Relaxed structures from a DFT study of interstitial O near the interface of SiO2 on the polar faces of 4H-SiC

They can include metastable forms and reference structures, such as a clean host or a free molecule. Learned potentials proposed many of the starting structures, and made any amorphous part.

A periodic cell (C91H8O64Si120, charge -1, net moment 1 μB), relaxed in HSE06:
283
Lattice="11.0972 0 0 -0.4268 11.089 0 -0.8096 0.6209 25.9901" pbc="T T T"
C 4.056 4.61 0.532
C 8.318 9.021 0.616
C 7.999 1.06 0.714
C 4.947 1.629 0.686
C 0.974 5.307 0.739
C 6.129 6.848 0.74
C 3.163 7.62 0.654
C 10.891 0.161 0.834
C 1.901 2.389 0.806
C 7.041 3.896 0.807
C 9.192 6.078 0.825
C 0.195 8.304 0.814
C 5.326 9.811 0.771
C 2.334 10.563 0.793
C 10.017 3.095 0.856
Si 2.755 5.846 1.187
Si 7.086 10.308 1.194
Si 3.639 2.89 1.267
Si 5.734 5.124 1.315
Si 7.857 7.344 1.305
Si 4.879 8.084 1.339
Si 9.984 9.517 1.349
Si 1.484 0.673 1.428
Si 6.621 2.172 1.356
Si 0.618 3.594 1.418
Si 8.74 4.344 1.424
Si -0.222 6.601 1.443
Si 1.899 8.821 1.36
Si 4.058 11.032 1.375
Si 9.651 1.389 1.522
C 2.76 5.842 3.143
C 6.611 2.152 3.248
C 3.634 2.896 3.192
C 5.733 5.108 3.218
C 7.883 7.327 3.219
C 4.882 8.078 3.229
C 7.054 10.313 3.16
C 1.491 0.673 3.301
C 0.633 3.616 3.294
C 8.74 4.37 3.293
C -0.21 6.578 3.302
C 1.913 8.807 3.251
C 10.009 9.528 3.255
C 4.052 11.032 3.256
C 9.611 1.399 3.357
Si 6.194 0.422 3.85
Si 2.355 4.127 3.838
Si 4.457 6.344 3.828
Si 6.606 8.579 3.817
Si 3.205 1.177 3.875
Si 0.222 1.9 3.936
Si 8.308 2.641 3.902
Si 5.324 3.385 3.854
Si 10.454 4.853 3.903
Si 7.443 5.61 3.855
Si 1.506 7.074 3.858
Si 9.585 7.813 3.877
Si 3.616 9.308 3.873
Si 0.623 10.027 3.885
Si 8.735 10.752 3.889
C 2.354 4.127 5.75
C 4.46 6.346 5.736
C 6.598 8.57 5.73
C 6.183 0.416 5.752
C 3.198 1.173 5.777
C 0.21 1.899 5.81
C 8.304 2.636 5.783
C 5.323 3.38 5.756
C 10.451 4.853 5.783
C 7.447 5.603 5.752
C 1.502 7.074 5.756
C 9.59 7.81 5.769
C 3.614 9.306 5.769
C 0.627 10.03 5.783
C 8.731 10.756 5.779
Si 1.491 0.668 6.406
Si 9.585 1.396 6.385
Si 6.594 2.136 6.378
Si 3.624 2.893 6.393
Si 0.648 3.632 6.385
Si 8.733 4.367 6.373
Si 5.737 5.114 6.36
Si 2.771 5.846 6.386
Si -0.211 6.583 6.369
Si 7.87 7.334 6.356
Si 4.894 8.07 6.366
Si 1.914 8.8 6.39
Si 10.015 9.533 6.395
Si 7.024 10.278 6.39
Si 4.05 11.026 6.391
C 5.731 5.114 8.246
C -0.208 6.586 8.248
C 7.866 7.336 8.237
C 1.485 0.671 8.297
C 9.581 1.391 8.26
C 6.586 2.126 8.263
C 3.62 2.887 8.293
C 0.65 3.631 8.264
C 8.735 4.36 8.254
C 2.765 5.844 8.285
C 4.893 8.066 8.266
C 1.913 8.799 8.283
C 10.015 9.537 8.283
C 7.019 10.281 8.287
C 4.043 11.022 8.291
Si 10.044 3.107 8.847
Si 6.995 3.859 8.834
Si 9.166 6.118 8.822
Si 7.878 0.918 8.914
Si 4.888 1.653 8.941
Si 1.915 2.403 8.925
Si 4.038 4.61 8.918
Si 1.057 5.35 8.91
Si 6.169 6.834 8.886
Si 3.195 7.568 8.915
Si 0.202 8.304 8.899
Si 8.301 9.048 8.9
Si 5.315 9.785 8.92
Si 2.338 10.524 8.914
Si -0.66 11.267 8.906
C 10.053 3.093 10.708
C 6.983 3.848 10.685
C 9.164 6.122 10.671
C 7.879 0.922 10.825
C 1.909 2.411 10.83
C 4.04 4.61 10.825
C 1.053 5.344 10.819
C 6.167 6.831 10.784
C 3.195 7.568 10.82
C 0.195 8.296 10.79
C 8.296 9.046 10.795
C 5.311 9.784 10.826
C 2.33 10.525 10.803
C -0.667 11.274 10.797
C 4.881 1.65 10.871
Si 8.733 4.354 11.088
Si 1.473 0.675 11.402
Si 6.606 2.164 11.45
Si 5.773 5.093 11.386
Si -0.257 6.562 11.393
Si 7.883 7.299 11.383
Si 1.898 8.8 11.414
Si 10.014 9.542 11.391
Si 7.022 10.279 11.437
Si 9.587 1.425 11.451
Si 3.601 2.902 11.5
Si 0.604 3.622 11.451
Si 2.765 5.844 11.451
Si 4.902 8.06 11.461
Si 4.023 10.997 11.479
C 8.737 4.336 12.811
C 1.474 0.676 13.257
C 5.816 5.081 13.266
C -0.287 6.53 13.293
C 7.899 7.266 13.278
C 1.876 8.795 13.287
C 10.013 9.555 13.26
C 7.019 10.277 13.324
C 9.579 1.449 13.427
C 6.619 2.176 13.382
C 0.56 3.624 13.401
C 2.781 5.857 13.355
C 4.916 8.053 13.402
C 4.017 10.978 13.403
C 3.579 2.921 13.462
Si 10.191 4.79 13.839
Si 7.637 5.434 13.788
Si 9.593 7.812 13.841
Si 8.354 2.879 13.87
Si 4.551 6.296 13.918
Si 1.419 7.071 13.889
Si 0.614 10.044 13.874
Si 8.727 10.769 13.929
Si 6.169 0.426 13.964
Si 3.157 1.145 13.957
Si 0.221 1.872 13.981
Si 5.346 3.414 13.958
Si 2.239 4.196 14.038
Si 6.661 8.523 13.954
Si 3.551 9.211 14.033
C 8.719 4.404 15.128
H 1.258 7.145 15.335
O 4.78 6.16 15.546
O 9.534 7.936 15.471
O 0.658 10.212 15.516
O 6.071 0.428 15.578
O 2.94 1.021 15.584
O 0.42 1.659 15.639
O 5.507 3.633 15.587
O 6.984 8.552 15.583
O 3.314 8.927 15.648
O 8.731 10.498 15.558
O 1.963 4.486 15.65
Si 8.478 8.989 16.126
Si 1.513 0.542 16.207
H 8.703 4.442 16.214
Si 5.162 4.912 16.516
Si 6.193 0.745 17.144
H 10.372 1.787 17.059
Si 2.368 5.128 17.093
O 2.417 6.742 17.085
Si 3.046 8.241 17.111
O 7.432 1.752 17.34
O 3.848 4.56 17.385
O 4.854 1.491 17.683
O 6.235 5.279 17.657
O 8.722 8.916 17.692
O 4.495 8.184 17.807
O 1.193 11.49 17.802
O 10.005 1.556 17.92
O 6.006 10.406 17.877
O 2.033 9.092 18.04
O 1.475 4.582 18.323
Si 8.596 2.143 18.392
O 8.674 3.768 18.502
O 8.899 6.456 18.722
Si 5.531 9.067 18.662
Si 8.354 7.969 18.947
Si 1.422 10.311 18.92
O 6.743 8.075 19.05
Si 4.501 2.213 19.095
O 2.936 2.583 19.23
Si 5.831 5.031 19.25
O 5.416 3.485 19.397
Si 8.649 5.047 19.498
Si 1.839 3.684 19.643
O 0.005 10.017 19.613
H 4.788 5.939 19.716
O 8.198 1.445 19.788
O 4.809 9.543 20.009
O 7.171 5.203 20.136
O 2.454 10.656 20.133
O 4.925 1.139 20.202
O 0.478 2.986 20.173
O 9.027 8.563 20.266
O 9.729 4.798 20.661
Si 3.996 10.772 20.654
Si 10.075 9.656 20.82
O 2.417 4.599 20.873
Si 8.648 1.119 21.306
Si -0.552 3.554 21.309
O 9.229 10.939 21.315
O 9.526 2.407 21.785
O 1.102 6.66 21.768
O -0.155 8.965 21.992
O 7.275 0.916 22.15
Si 1.647 5.193 22.184
O 4.397 10.753 22.207
O 0.396 4.176 22.476
Si 0.211 7.601 22.75
Si 5.61 11.438 23.068
O 10.028 6.691 23.17
O 2.51 5.392 23.532
O 8.779 8.932 23.811
O 5.29 1.448 23.982
O 8.784 4.518 24.143
O 1.122 7.884 24.061
O 6.149 10.375 24.105
O 4.151 3.638 24.247
O 3.876 8.116 24.289
O 2.658 1.549 24.398
O 5.029 5.936 24.358
O 6.625 8.081 24.371
O 2.338 10.085 24.363
O 8.461 10.997 24.416
O -0.015 11.281 24.393
O 10.002 2.295 24.476
Si 9.615 5.889 24.493
Si 3.664 5.101 24.635
Si 7.488 9.562 24.635
Si 4.113 2.151 24.797
Si 2.408 8.534 24.79
Si 5.265 7.464 24.859
Si 1.492 11.312 24.939
Si 10.098 0.748 24.963
Si 8.84 3.215 25.114
O -0.079 5.643 25.322
O 7.517 2.204 25.35
O 8.617 6.768 25.402
H 1.004 3.011 25.703
H 6.27 4.519 25.703
H -0.653 8.872 25.709
H 4.472 10.42 25.667

A periodic cell (C91H8O64Si120, charge -2), relaxed in HSE06:
283
Lattice="11.0972 0 0 -0.4268 11.089 0 -0.8096 0.6209 25.9901" pbc="T T T"
C 4.114 4.606 0.511
C 3.236 7.612 0.647
C 4.978 1.624 0.706
C 6.232 6.853 0.693
C 10.905 0.106 0.813
C 8.017 1.031 0.757
C 1.938 2.366 0.8
C 10.067 3.041 0.826
C 7.087 3.873 0.801
C 1.032 5.284 0.755
C 9.246 6.055 0.833
C 0.239 8.284 0.843
C 5.38 9.81 0.781
C 2.375 10.549 0.794
C 8.351 9.026 0.86
Si 2.812 5.839 1.178
Si 3.675 2.885 1.264
Si 5.8 5.129 1.287
Si 7.935 7.367 1.337
Si 4.957 8.076 1.321
Si 7.144 10.267 1.256
Si 1.503 0.643 1.408
Si 6.656 2.155 1.374
Si 0.656 3.566 1.414
Si 8.791 4.315 1.409
Si 1.948 8.804 1.359
Si 9.992 9.478 1.408
Si 4.1 11.019 1.381
Si 9.682 1.346 1.522
Si -0.174 6.579 1.452
C 2.798 5.832 3.14
C 3.661 2.89 3.19
C 5.771 5.102 3.202
C 4.931 8.064 3.22
C 7.067 10.319 3.226
C 1.516 0.658 3.292
C 6.636 2.144 3.263
C 0.662 3.598 3.294
C 8.777 4.344 3.287
C -0.175 6.561 3.313
C 7.92 7.287 3.263
C 1.956 8.794 3.255
C 10.067 9.517 3.313
C 4.082 11.023 3.264
C 9.644 1.378 3.362
Si 5.352 3.382 3.849
Si 2.383 4.119 3.834
Si 4.496 6.336 3.82
Si 6.649 8.566 3.829
Si 6.217 0.417 3.878
Si 3.228 1.166 3.868
Si 0.25 1.882 3.936
Si 8.34 2.621 3.902
Si 10.483 4.836 3.902
Si 7.479 5.587 3.864
Si 1.54 7.063 3.858
Si 9.618 7.798 3.894
Si 3.657 9.293 3.869
Si 0.664 10.014 3.903
Si 8.764 10.732 3.908
C 2.373 4.12 5.75
C 4.484 6.337 5.734
C 6.62 8.558 5.745
C 6.194 0.415 5.776
C 3.215 1.167 5.775
C 0.231 1.889 5.814
C 8.325 2.623 5.787
C 5.341 3.376 5.756
C 10.471 4.841 5.786
C 7.467 5.581 5.764
C 1.525 7.066 5.761
C 9.615 7.797 5.787
C 3.641 9.296 5.771
C 0.661 10.023 5.801
C 8.753 10.747 5.798
Si 1.512 0.661 6.412
Si 9.605 1.385 6.389
Si 6.61 2.132 6.383
Si 3.641 2.887 6.391
Si 0.667 3.622 6.385
Si 8.752 4.353 6.378
Si 5.756 5.105 6.364
Si 2.793 5.839 6.385
Si -0.189 6.572 6.373
Si 7.89 7.319 6.359
Si 4.917 8.061 6.37
Si 1.941 8.791 6.395
Si 10.04 9.523 6.399
Si 7.041 10.271 6.395
Si 4.065 11.02 6.396
C 7.875 7.328 8.241
C 1.496 0.668 8.304
C 9.592 1.388 8.265
C 6.594 2.125 8.269
C 3.629 2.882 8.294
C 0.661 3.625 8.267
C 8.746 4.354 8.259
C 5.739 5.109 8.252
C 2.776 5.838 8.288
C -0.195 6.578 8.253
C 4.901 8.061 8.271
C 1.925 8.792 8.289
C 10.028 9.531 8.289
C 7.027 10.277 8.293
C 4.048 11.018 8.296
Si 10.054 3.103 8.849
Si 7.003 3.856 8.837
Si 9.176 6.113 8.823
Si 7.886 0.916 8.914
Si 4.894 1.648 8.945
Si 1.924 2.398 8.929
Si 4.046 4.604 8.923
Si 1.067 5.344 8.912
Si 6.176 6.83 8.889
Si 3.203 7.562 8.919
Si 0.212 8.297 8.901
Si 8.308 9.042 8.898
Si 5.319 9.781 8.922
Si 2.345 10.519 8.92
Si -0.651 11.263 8.907
C 10.054 3.094 10.709
C 6.981 3.848 10.688
C 9.163 6.121 10.672
C 7.877 0.925 10.823
C 1.909 2.409 10.835
C 4.037 4.605 10.831
C 1.052 5.341 10.822
C 6.162 6.832 10.787
C 3.192 7.566 10.824
C 0.195 8.293 10.79
C 8.293 9.044 10.791
C 5.304 9.785 10.827
C 2.326 10.522 10.807
C -0.668 11.274 10.797
C 4.878 1.649 10.877
Si 8.732 4.354 11.086
Si 1.47 0.674 11.408
Si 9.585 1.427 11.446
Si 5.769 5.094 11.388
Si -0.26 6.561 11.395
Si 7.879 7.299 11.382
Si 1.895 8.798 11.419
Si 10.01 9.541 11.384
Si 7.016 10.28 11.427
Si 6.603 2.165 11.452
Si 3.597 2.897 11.512
Si 0.602 3.62 11.456
Si 2.762 5.842 11.454
Si 4.894 8.063 11.467
Si 4.014 10.997 11.488
C 8.727 4.34 12.809
C 9.997 9.557 13.246
C 1.46 0.675 13.261
C 5.804 5.086 13.266
C -0.301 6.533 13.293
C 7.885 7.27 13.274
C 1.861 8.797 13.29
C 7.003 10.282 13.306
C 9.569 1.456 13.412
C 6.607 2.181 13.384
C 0.549 3.624 13.402
C 2.77 5.86 13.354
C 4.895 8.063 13.409
C 3.996 10.981 13.411
C 3.564 2.917 13.481
Si 10.181 4.793 13.838
Si 7.626 5.438 13.785
Si 9.577 7.818 13.838
Si 8.344 2.883 13.868
Si 4.539 6.305 13.918
Si 1.405 7.074 13.889
Si 6.642 8.531 13.942
Si 0.592 10.044 13.874
Si 8.711 10.78 13.903
Si 6.152 0.426 13.955
Si 3.131 1.138 13.991
Si 0.207 1.87 13.984
Si 5.333 3.421 13.963
Si 2.225 4.201 14.041
Si 3.524 9.22 14.062
C 8.71 4.411 15.124
H 1.238 7.146 15.333
O 4.768 6.183 15.542
O 9.506 7.959 15.464
O 0.603 10.197 15.511
O 8.708 10.529 15.526
O 6.049 0.407 15.563
O 2.882 0.987 15.614
O 0.388 1.65 15.636
O 5.495 3.661 15.585
O 1.934 4.512 15.643
O 6.958 8.577 15.566
O 3.247 8.969 15.675
Si 8.45 9.025 16.101
Si 1.447 0.509 16.249
H 8.692 4.454 16.208
Si 5.137 4.936 16.515
H 10.369 1.816 17.026
Si 6.162 0.806 17.113
Si 2.338 5.174 17.08
O 2.388 6.781 17.07
O 7.429 1.794 17.237
Si 2.933 8.313 17.162
O 3.814 4.594 17.372
O 4.848 1.642 17.571
O 6.202 5.303 17.656
O 8.663 9.007 17.66
O 1.035 11.441 17.837
O 9.98 1.612 17.884
O 4.388 8.286 17.853
O 5.911 10.497 17.912
O 1.863 9.084 18.086
Si 8.568 2.214 18.307
O 1.434 4.638 18.301
O 8.667 3.836 18.399
O 8.79 6.49 18.537
Si 5.465 9.141 18.691
Si 8.31 8.009 18.879
Si 4.457 2.279 19.011
O 6.694 8.15 19.009
Si 1.177 10.273 19.035
O 2.888 2.622 19.153
Si 5.823 5.072 19.257
O 5.35 3.544 19.415
Si 8.645 5.12 19.387
Si 1.812 3.724 19.604
O 8.097 1.582 19.703
H 4.811 6.008 19.735
O -0.149 10.016 19.843
O 4.88 1.139 20.035
O 0.454 3.04 20.142
O 7.192 5.215 20.102
O 4.771 9.583 20.07
O 2.363 10.676 20.109
O 9.083 8.454 20.161
O 9.784 4.946 20.513
Si 3.888 10.833 20.589
O 2.417 4.625 20.834
Si 8.571 1.308 21.22
Si -0.577 3.685 21.229
Si 9.675 9.583 21.178
O 9.155 11.157 21.246
O 9.419 2.62 21.689
O 1.149 6.71 21.774
O 7.175 1.212 22.069
O -0.204 9.008 22.146
O 4.25 10.991 22.146
Si 1.673 5.227 22.155
O 8.372 9.103 22.321
O 0.376 4.259 22.423
Si 0.268 7.633 22.785
Si 5.557 11.572 22.924
O 10.088 6.723 23.24
O 2.581 5.353 23.489
O 6.264 10.352 23.636
Si 7.601 9.448 23.655
O 5.329 1.371 24.098
O 8.891 4.446 24.149
O 1.254 7.864 24.063
O 6.793 8.082 24.185
O 4.258 3.637 24.261
O 5.089 5.984 24.318
O 4.025 8.215 24.288
O 2.683 1.575 24.418
O 9.829 2.033 24.352
O 2.41 10.105 24.367
O 8.684 10.433 24.442
O 0.031 11.243 24.4
Si 9.675 5.846 24.514
Si 3.741 5.11 24.606
Si 4.146 2.154 24.831
Si 5.417 7.514 24.803
Si 2.522 8.554 24.785
Si 1.535 11.312 24.941
Si 9.643 11.615 24.94
Si 8.862 3.107 25.087
O -0.017 5.614 25.338
O 7.519 2.134 25.375
O 8.659 6.739 25.397
H 1.041 2.994 25.697
H 6.315 4.475 25.697
H -0.621 8.87 25.739
H 4.558 10.444 25.676
